## pristine β-Si3N4(0001), F atom (in BF2; bonded to B, and to Si of the surface) of reacted BF3 (split into BF2 (on N and Si) and F (on Si)), surface concentration Γ = 0.67 nm⁻²
r2SCAN ΔSCF on r2SCAN+rVV10 geometries results
remark: not checked against measurements; the surface is metastable, as it has a lower form; other products may be lower
core-level F 1s binding-energy shift (relative to F bonded to B in gaseous BF3): -0.06 eV
initial-state part of the F 1s shift (relative to F bonded to B in gaseous BF3): 2.47 eV
final-state (screening) part of the F 1s shift (relative to F bonded to B in gaseous BF3): -2.53 eV

## LaF3(0001) facet, ligand transfer F* + BCl3 → Cl* + BFCl2, which hands Cl to a top La atom (originally bonded to 9 F; already with 1 Cl in place of as many F), in-plane supercell area: 1.33 nm2
rev-vdW-DF2//r2SCAN+rVV10 results
remark: not checked against measurements; other bonds change too
reaction energy (from the separated reactants to the separated products): -0.63 eV
reaction energy (from the separated reactants to the adsorbed products, before desorption): -0.93 eV
desorption energy of the gaseous product: 0.30 eV

## gaseous RuOBr2, name: dibromooxoruthenium
G0W0@ωB97X-D3(BJ)//ωB97X-D3(BJ) results
remark: not checked against measurements; a ground state's spin is unsure
binding energy of occupied level 7 (counted from the highest, with levels of like energy grouped): 12.3 eV
binding energy of occupied level 8 (counted from the highest, with levels of like energy grouped): 13.1 eV
binding energy of occupied level 9 (counted from the highest, with levels of like energy grouped): 15.8 eV
binding energy of occupied level 10 (counted from the highest, with levels of like energy grouped): 16.3 eV
binding energy of occupied level 11 (counted from the highest, with levels of like energy grouped): 24.2 eV
binding energy of occupied level 12 (counted from the highest, with levels of like energy grouped): 30.4 eV

## cassiterite (stannic oxide), pair made of a substitutional In impurity at the Sn site and a substitutional N impurity at the O site, charge +3, C1 symmetry, local vibrational mode: the 2nd highest of 2 found about its light atoms, an asymmetric O-N-O stretch
PBEsol at r2SCAN's lattice results
remark: its lab check passed, but had no case like this
harmonic wavenumber: 882 cm-1

## otherwise bare GaN(10-10), reaction N2H4(g) + C2H5* → N2H3* + C2H6(g) (exchange with a surface group; the molecule's H atom bonds to the surface group's C atom, and the rest of the molecule stays on the surface) at a surface Ga atom, H adsorbed on a neighbouring N atom, 1.32 nm² slab cell
ωB97M-V//r2SCAN+rVV10 results
remark: not checked against measurements
activation barrier (from the adsorbed state): 2.21 eV
transition-state energy (relative to the separated reactants): 0.09 eV
reverse barrier (from the adsorbed products): 0.96 eV

## Sn_Al at the Σ5 (310)[001] STGB of CsCl-type RhAl, 0.84 nm² per solute atom
PBEsol results
remark: not checked against measurements
Rice-Wang change in the work of separation per solute atom (negative if embrittling) (solute at its most stable site on either fracture surface): -0.73 eV

## the aqueous cleavage of the Al-N bond of AlCl2(H2O)-NH2 (a cluster model of AlN) by HCl, 3 further explicit waters, etchant at 1 mol/L, its parts already together, a path on which the metal first binds the new group
ωB97M-V/SMD//B3LYP-D4 results
remark: this method missed its lab check; includes the metal's uptake of water; the metal may hold too few waters
electronic energy of the reactant complex relative to the separated reactants: -110.6 kJ/mol
electronic energy of the first transition state relative to the separated reactants (Al-Cl forms): -71.1 kJ/mol
electronic energy of the intermediate relative to the separated reactants (with the bond whole and a new group other than water on the metal): -87.9 kJ/mol
electronic energy of the second transition state relative to the separated reactants (Al-N breaks and H transfer): -19.8 kJ/mol
electronic energy of the product complex relative to the separated reactants: -77.4 kJ/mol

## surface reaction NH_ads + O_ads → OH_ads + N_ads on Ir(100)
rev-vdW-DF2 results
N-H distance in the transition state (breaking bond): 1.24 Å
H-O distance in the transition state (forming bond): 1.25 Å
magnitude of the transition state's imaginary frequency (rigid slab): 1136 cm-1
net Bader charge on the adsorbate in the transition state: -1.14 e
zero-point correction to the forward barrier: -0.10 eV

## alpha-quartz SiO2 (P3221), Mg on Si's site next to P on Si's site, net spin 1 μB at charge +2 and 0 μB at charge +1
HSE06 results
remark: it has rearranged away from the named sites; such barriers missed their lab check, and real ones can be far lower
classical capture barrier from the configuration-coordinate curves (hole capture at charge +1): 0.13 eV
Marcus capture barrier (hole capture at charge +1): 0.13 eV

## hydroxyl-terminated monoclinic HfO2(-111) with 2.3 terminal and 2.3 bridged OH per nm², band of the Mo-Cl stretch of Cl bonded to Mo (mixed with the Hf-O stretch of O bonded to Hf and Mo; Hf-O stretch of OH bonded to two Hf; 2 modes per cell) at the reacting site after the step O-H* + MoO2Cl2 → O-MoO2Cl* + HCl, slab model with a cell area of 1.3 nm²
PBEsol results
remark: such values missed their lab check in r2SCAN+rVV10; the product may have lower forms; less sure, as it couples to atoms that were held
harmonic wavenumber (intensity-weighted mean): 414 cm-1

## unsupported (0001) film of hexagonal (P-3m1) La2O3, 6 cation layers thick, clean 2×2 slab cell, 1 Y replacing La per 53 Å² cell, dopants in the surface cation layer, indices w.r.t. the 3.9 × 3.9 × 6.1 Å cell
one-shot HSE06 on r2SCAN+rVV10 orbitals and geometries results
remark: the same calculation in r2SCAN+rVV10 missed its lab check
segregation energy from the film's middle (negative if favorable): 0.282 eV per Y

## a parallel bilayer of CdI2-type CaBr2 in AbC AbC stacking, sites lettered from the bottom, anions in capitals
rev-vdW-DF2 results
remark: not checked against measurements
valence band maximum relative to the vacuum above: -7.567 eV
conduction band minimum relative to the vacuum above: -2.903 eV

## the reaction H2* → 2 H* on Mo(321) precovered with 3.0 (CH3)3CN per nm², 1.67 nm² cell
RPBE//rev-vdW-DF2 results
remark: the layer has a lower arrangement that the search missed; the layer rearranges into a higher form than its reference, and a lower one may exist; the search may have missed a lower arrangement of the layer
reverse activation barrier from the separately adsorbed products: 1.83 eV
energy of the transition state relative to the gas-phase reactant: 0.39 eV

## a single Ti adatom at an A step (with a square microfacet) of Mg(0001)
r2SCAN+rVV10 results
remark: this method missed its lab check on metal adatoms; the adatom is metastable, as it's lower once it enters or rearranges the surface
adsorption energy at the step's foot, from the free atom (negative if bound): -2.908 eV

## surface reaction (CH3)2NNH2_ads → CH3N(CH2)NH2_ads + H_ads on Ru(0001) with 9.8 × 10¹⁴ cm⁻² of preadsorbed NH, periodic surface cell of 1.02 square nanometres
rev-vdW-DF2 results
remark: this method missed its lab check on clean surfaces' barriers; the layer rearranges into a higher form than its reference, and a lower one may exist
activation barrier from the adsorbed reactant: 1.03 eV
energy of the transition state relative to the gas-phase reactant: 0.38 eV

## H-Si(110) surface with each top Si atom singly terminated, etch step (*Si)(*SiH)SiF2 + H2O2(g) → (*SiH)SiF2(OH) + *Si(OH) (H2O2 breaking the Si-Si back bond; once the site has reacted with 1 HF), lateral cell size: 1.25 nm²
r2SCAN+rVV10 results
change in the cell's outward dipole (after the step, with any gaseous product gone, from the surface before the step): 0.06 e Å

## amorphous 3:1:1 indium-gallium-zinc oxide, O atom (bonded to 2 In and 1 Ga at 1.83 to 2.12 Å), defect-free, melt-quenched sample 5
r2SCAN results
remark: such values missed their lab check; a learned potential made the glass
quadrupole coupling C_Q of ¹⁷O: 2.92 MHz
field-gradient asymmetry η: 0.17

## Al vacancy near the interface of SiO2 on polar Al0.25Ga0.75N surfaces, depth 5.8 Å into Al0.25Ga0.75N from interface 1 (metal-face Al0.25Ga0.75N(0001)/SiO2 interface), bonded to 4 N
HISS results
remark: one site in one model; the defect moves or rebonds away from this site; not converged with the cell's size; an unsure charge correction; the same calculation in HSE06 missed its lab check
effective correlation energy U (charge +3): 0.94 eV

## bare RuAl(110), ordered monolayer of the phosphonic acid C6H7O3P (R-PO(OH)2 → RPO3* + H2, R = phenyl), 3.99 molecules per nm², 2 per cell
rev-vdW-DF2 results
remark: not checked against measurements; r2SCAN+rVV10's magnetism here may be an artefact
reaction energy per molecule (from the uncoated surface and the gas, negative if favourable): -2.24 eV
reaction energy per area (from the uncoated surface and the gas, negative if favourable): -8.9 eV/nm²
work function of the uncoated surface: 4.94 eV

## titanium diboride (TiB2) (P6/mmm), vacancy-mediated migration of Ga, substitutional on the Ti site, paired with V_Ti
r2SCAN results
remark: not checked against measurements; an upper bound; activation energies built on it missed their lab check
migration barrier (within the (001) plane): 5.17 eV
upper bound on the migration barrier (in all three dimensions): 8.86 eV
top of the highest hop in which the guest moves (above the lowest guest-vacancy pair): 0.23 eV

## TiF4/F-covered γ-TiAl(110) (Al-terminated, 17.5 F/nm²), periodic surface cell of 1.37 square nanometres
rev-vdW-DF2 results
remark: this method missed its lab check on clean surfaces; the surface itself rearranges; the layer rearranges into a lower form than its reference; an adsorbed state may be short-lived; the layer has a lower arrangement that the search missed; the search may have missed a lower arrangement of the layer; may include a further rebuilding of the surface; it binds differently on the clean surface
change in adsorption energy from the clean surface (positive if weaker): 2.20 eV

## HfO2 (monoclinic, P21/c) with anion-site fractions of 1.56% N and 1.56% F, relaxed lattice, Hf32O62NF simulation cell
HSE06 on r2SCAN+rVV10 geometries results
remark: not checked against measurements
highest filled level relative to the polar Pca21 phase's (aligned at the anions): -0.03 eV
lowest empty level relative to the polar Pca21 phase's (aligned at the anions): -0.35 eV

## rhombohedral perovskite lanthanum aluminum oxide, pair made of a substitutional F impurity at the O site and a substitutional N impurity at the O site, minimum-energy configuration at every charge state
HSE06 results
remark: rough, as the host's stress is far from linear; its two charges lie on unlike sites or axes; not checked against measurements
pressure coefficient of the transition level's height above the valence band (+1/0): -2 meV/GPa
pressure coefficient of the transition level's depth below the conduction band (+1/0): -7 meV/GPa

## 4H-SiC (P63mc), Al on Si's site next to Be on Si's site, 4H polytype, charge 0, spin 1/2, on the hexagonal site of Si and the quasi-cubic site of Si, about Cs symmetry, nucleus: Si with 4 C at 1.87 to 1.91 Å, 1.87 Å from the atom with the most spin, mean of 2 alike
DD-PBE0 on HSE06 geometries results
remark: the ground state is unsure; may be spin-contaminated; the isotropic part lacks core polarization
isotropic ²⁹Si hyperfine coupling a: 17.4 MHz
axial ²⁹Si hyperfine coupling b (A∥ = a + 2b): -0.69 MHz

## gallium zinc oxide (amorphous, 2 Ga per 1 Zn), O atom (bonded to 2 Ga and 1 Zn; 3.83 Å from the defect) at an O vacancy holding one H (charge +1; as H on metal; the missing O was bonded to 3 Ga; nearest metals Ga at 1.8 Å, Ga at 1.9 Å, Ga at 2.8 Å, Ga at 3.5 Å and Ga at 3.7 Å)
r2SCAN results
remark: such values missed their lab check; a learned potential made the glass; includes a lasting rearrangement of the glass
quadrupole coupling C_Q of ¹⁷O: 5.37 MHz
field-gradient asymmetry η: 0.53

## Ga3AlP4 (P-43m), Zn on Al's site, an ordered alloy, in the growth that favours it most, with chemical potentials relative to the elements of -0.2 eV for Zn and -1.1 eV for Al
r2SCAN with HSE06 band edges + a hydrogenic model with r2SCAN's band mass results
remark: not checked against measurements
formation energy with Fermi level at valence band top (charge 0): 1.00 eV

## the aqueous cleavage of the Ge-H bond of Ge(GeH3)(SiH3)2-H (a cluster model of SiGe) by water, 3 further explicit waters, in pure water, direct path with no adduct
r2SCAN-D4/SMD//B3LYP-D4 results
remark: this method missed its lab check
Gibbs energy of the reactant complex relative to the separated reactants (25 °C): 20.9 kJ/mol
Gibbs energy of the transition state relative to the separated reactants (Ge-O forms, Ge-H breaks and H transfer, 25 °C): 177.2 kJ/mol
Gibbs energy of the product complex relative to the separated reactants (25 °C): 24.2 kJ/mol

## InAl3P4 (P-43m), substitutional Ba impurity at the In site, alloy with ordered site occupancies
DD-RSH-CAM results
remark: a charge may not be stable; a further charge may be stable; this method missed its lab check
highest stable charge: 1 e

## amorphous 2:1:2 indium-gallium-zinc oxide, O atom (bonded to 1 In, 1 Ga and 1 Zn; 3.01 Å from the defect) at interstitial H (charge -1; as a hydroxyl; nearest metals Ga at 2.3 Å, Ga at 2.5 Å, Ga at 2.6 Å, Zn at 2.6 Å and In at 2.6 Å)
HSE06 on r2SCAN geometries results
remark: such values missed their lab check; a learned potential made the glass; metals trap two of the electrons, and in HSE06 such forms are almost never as stable as charge +1; includes a lasting rearrangement of the glass
quadrupole coupling C_Q of ¹⁷O: 4.28 MHz

## diamond(111), with one H on each top C atom, ordered monolayer of the alkyne C14H26 (C-H* + R-C≡CH → C-CH=CHR*, R = dodecyl), 4.56 molecules per nm², 1 per cell
optB88-vdW on rev-vdW-DF2 geometries results
remark: not checked against measurements
reaction energy per molecule (from the uncoated surface and the gas, negative if favourable): -2.59 eV

## gallium zinc oxide (amorphous, 1 Ga per 2 Zn), O atom (bonded to 1 Ga and 3 Zn; 3.38 Å from the defect) at an O vacancy holding one H (charge +1; as H on metal; the missing O was bonded to 1 Ga and 2 Zn; nearest metals Ga at 1.8 Å, Zn at 1.9 Å, Zn at 2.6 Å, Zn at 3.4 Å and Ga at 3.4 Å)
LAK on r2SCAN geometries results
remark: such values missed their lab check; a learned potential made the glass
quadrupole coupling C_Q of ¹⁷O: -1.54 MHz

## IGZO (InGaZnO4) (P2/m), pair made of a substitutional Hf impurity at the In site and antisite Zn on the Ga sublattice, Ga and Zn ordered in rows, charge +1, spin 1/2, on the In site with 6 O at a mean 2.19 Å, about Cs symmetry, nucleus: In with 6 O at 2.15 to 2.25 Å, 3.14 Å from the atom with the most spin
PBEsol on HSE06 geometries results
remark: not a gapped ground state in this method
quadrupole coupling eQVzz/h of ¹¹⁵In: 181 MHz
net spin on the atom (in its Voronoi cell): -0.001 electrons